First-principles data

anatase (titanium dioxide), Ti vacancy, spin magnetic moments of 2 and 1 μB in charge states 0 and -1, respectively, metastable in charge state -1 | HSE06 + one-dimensional multiphonon theory (remark: one charge is never the lowest (negative U); from an extrapolated curve; such values missed their lab check badly, and real capture can be far faster) | σ_n(T = 300 K) for direct multiphonon capture of an electron at a defect of charge 0: 5.2e-16 cm² | σ_n(T = 150 K) for direct multiphonon capture of an electron at a defect of charge 0: 6.6e-16 cm² | σ_n(T = 450 K) for direct multiphonon capture of an electron at a defect of charge 0: 4.3e-16 cm² | direct multiphonon rate coefficient for electron capture at T = 300 K into the defect with initial charge q = 0: 6.6e-09 cm³/s | activation energy of the electron capture cross-section near 300 K, charge state 0: -0.01 eV
beta-Ga2O3 (C2/m), Al on Ga's site next to Si on Ga's site, charge +1, at a 6-fold site of Ga and a 4-fold site of Ga, Cs symmetry, local vibrational mode: the 2nd highest of 4 | r2SCAN (remark: its lab check passed, but had no case like this) | harmonic wavenumber ν̃: 881 cm⁻¹ | harmonic frequency with the defect's ²⁸Si replaced by ³⁰Si: 869 cm⁻¹